Calculated properties

Mg4 S1 Te3 (space group #8), -2% (001) biaxial strain by rMS-RPBEl -> cell volume per atom 31 Å³/atom